First-principles data

## orthorhombic UCuRbTe3 (space group #63)
r²SCAN+rVV10 results
minimum copper–tellurium bond distance d_min: 2.61 Å
minimum uranium–tellurium bond distance d_min: 3.03 Å
minimum rubidium–tellurium bond distance d_min: 3.62 Å

## Li2NpMo2O10 (space group P-1)
r²SCAN+U results
minimum molybdenum–oxygen bond distance d_min: 1.75 Å
minimum neptunium–oxygen bond distance d_min: 1.78 Å
minimum lithium–oxygen bond distance d_min: 2.00 Å

## Ba6AsP2O (space group P21/c)
r²SCAN+rVV10 results
minimum barium–oxygen bond distance d_min: 2.69 Å
minimum barium–arsenic bond distance d_min: 3.13 Å
minimum barium–phosphorus bond distance d_min: 3.22 Å

## monoclinic Hf2AgNa3Se6 (space group #12)
r2SCAN results
minimum hafnium–selenium bond distance d_min: 2.68 Å
minimum sodium–selenium bond distance d_min: 2.87 Å
minimum silver–selenium bond distance d_min: 2.88 Å

## orthorhombic Ga3Ir2NiZr2Hf (space group #38)
r2SCAN results
minimum nickel–gallium bond distance d_min: 2.49 Å
minimum iridium–gallium bond distance d_min: 2.71 Å
minimum hafnium–iridium bond distance d_min: 2.75 Å
minimum zirconium–iridium bond distance d_min: 2.77 Å

## Ca2Cu3ZnAl4 (space group P-4m2)
r2SCAN results
minimum copper–aluminum bond distance d_min: 2.45 Å
minimum zinc–aluminum bond distance d_min: 2.51 Å
minimum calcium–aluminum bond distance d_min: 3.19 Å

## trigonal MnNaCsCl6 (space group #149)
r²SCAN+U+rVV10 results
minimum manganese–chlorine bond distance d_min: 2.29 Å
minimum sodium–chlorine bond distance d_min: 2.73 Å
minimum cesium–chlorine bond distance d_min: 3.41 Å

## trigonal Be8Re3W (space group #156)
r2SCAN results
nearest-neighbour spacing d(Be–Be): 2.15 Å
minimum rhenium–beryllium bond distance d_min: 2.54 Å
minimum tungsten–beryllium bond distance d_min: 2.56 Å

## Zr4GaGe7 (space group I-4m2)
r2SCAN results
nearest-neighbour spacing d(Ge–Ge): 2.61 Å
minimum gallium–germanium bond distance d_min: 2.68 Å
minimum zirconium–germanium bond distance d_min: 2.75 Å

## tetragonal Mn3CrTa4 (space group #123)
r2SCAN results
minimum tantalum–manganese bond distance d_min: 2.64 Å
minimum tantalum–chromium bond distance d_min: 2.67 Å

## BaRh2Ge2 (space group P21/c)
r2SCAN results
minimum rhodium–germanium bond distance d_min: 2.38 Å
minimum barium–rhodium bond distance d_min: 3.25 Å

## orthorhombic AlRu2P (space group #63)
r2SCAN results
minimum ruthenium–phosphorus bond distance d_min: 2.35 Å
minimum ruthenium–aluminum bond distance d_min: 2.62 Å

## orthorhombic Ga2Co (space group #63)
r2SCAN results
minimum cobalt–gallium bond distance d_min: 2.36 Å

## monoclinic Ni5Si2 (space group #15)
r2SCAN results
minimum nickel–silicon bond distance d_min: 2.26 Å

## langasite-type BNGS
r2SCAN results
minimum silicon–oxygen bond distance d_min: 1.59 Å
minimum gallium–oxygen bond distance d_min: 1.82 Å
minimum niobium–oxygen bond distance d_min: 1.99 Å
minimum barium–oxygen bond distance d_min: 2.69 Å

## monoclinic VPtTe4 (space group #10)
r²SCAN+rVV10 results
minimum platinum–tellurium bond distance d_min: 2.68 Å
minimum vanadium–tellurium bond distance d_min: 2.73 Å

## CaBiInBr6 (space group P-31c)
r²SCAN+rVV10 results
minimum bismuth–bromine bond distance d_min: 2.87 Å
minimum calcium–bromine bond distance d_min: 2.89 Å
minimum indium–bromine bond distance d_min: 3.23 Å

## tetragonal PtBa4As (space group #140)
r2SCAN results
minimum barium–platinum bond distance d_min: 3.10 Å
minimum barium–arsenic bond distance d_min: 3.41 Å

## monoclinic Co2Zr8C (space group #12)
r2SCAN results
minimum zirconium–carbon bond distance d_min: 2.27 Å
minimum zirconium–cobalt bond distance d_min: 2.57 Å

## tetragonal Nb2TiBi2PbSrO12 (space group #107)
r2SCAN results
minimum niobium–oxygen bond distance d_min: 1.86 Å
minimum titanium–oxygen bond distance d_min: 1.94 Å
minimum bismuth–oxygen bond distance d_min: 2.30 Å
minimum strontium–oxygen bond distance d_min: 2.73 Å
minimum lead–oxygen bond distance d_min: 2.75 Å

## monoclinic ZnFeLa3 (space group #12)
r2SCAN results
nearest-neighbour spacing d(Fe–Fe): 2.39 Å
minimum lanthanum–iron bond distance d_min: 2.98 Å
minimum lanthanum–zinc bond distance d_min: 3.17 Å

## CoNi5Pd12 (space group Cmmm)
r2SCAN results
minimum nickel–palladium bond distance d_min: 2.57 Å
minimum cobalt–palladium bond distance d_min: 2.59 Å

## tetragonal Ga5CoLi (space group #123)
r2SCAN results
minimum cobalt–gallium bond distance d_min: 2.43 Å
nearest-neighbour spacing d(Ga–Ga): 2.61 Å
minimum lithium–gallium bond distance d_min: 2.76 Å

## Na4UHf3S8 (space group R-3m)
r2SCAN results
minimum hafnium–sulfur bond distance d_min: 2.60 Å
minimum uranium–sulfur bond distance d_min: 2.73 Å
minimum sodium–sulfur bond distance d_min: 2.75 Å

## carrollite (copper cobalt sulfide)
r2SCAN results
minimum copper–sulfur bond distance d_min: 2.24 Å
minimum cobalt–sulfur bond distance d_min: 2.25 Å

## tetragonal Mo5V4Zr (space group #123)
r2SCAN results
minimum vanadium–molybdenum bond distance d_min: 2.63 Å
minimum zirconium–molybdenum bond distance d_min: 2.87 Å

## MgZr2 (space group I4/mmm)
r2SCAN results
nearest-neighbour spacing d(Mg–Mg): 3.08 Å
nearest-neighbour spacing d(Zr–Zr): 3.08 Å

## trigonal NbTi3C2P2 (space group #156)
r2SCAN results
minimum titanium–carbon bond distance d_min: 2.17 Å
minimum niobium–carbon bond distance d_min: 2.23 Å
minimum titanium–phosphorus bond distance d_min: 2.50 Å

## rhombohedral IrLiNa2Cl6 (space group #146)
r2SCAN results
minimum iridium–chlorine bond distance d_min: 2.37 Å
minimum lithium–chlorine bond distance d_min: 2.52 Å
minimum sodium–chlorine bond distance d_min: 2.70 Å

## monoclinic Ac2CeNa3S6 (space group #12)
r²SCAN+rVV10 results
minimum cerium–sulfur bond distance d_min: 2.87 Å
minimum sodium–sulfur bond distance d_min: 2.95 Å
minimum actinium–sulfur bond distance d_min: 2.97 Å

## tetragonal MnBe4Se5 (space group #82)
r2SCAN results
minimum beryllium–selenium bond distance d_min: 2.24 Å
minimum manganese–selenium bond distance d_min: 2.50 Å

## Sc4NiIr2 (space group R-3m)
r2SCAN results
minimum scandium–iridium bond distance d_min: 2.72 Å
minimum scandium–nickel bond distance d_min: 2.77 Å